First-principles data

With r2SCAN+D3(BJ), we obtain for MgLaScCd (F4̄3m) (uniaxial strain ∥ [100]: +2%) a density of states within about 0.2 eV of the Fermi level of 1.110 states/eV per atom, a mean Fermi velocity of 2.559 10⁵ m/s, an energy relative to the unstrained cell of 1.806 meV/atom and a uniaxial stress, positive in tension of 1.209 GPa.
With PBEsol, we obtain for Hf₃Ru₂Ni (P4/mmm) a bulk modulus of 193 GPa.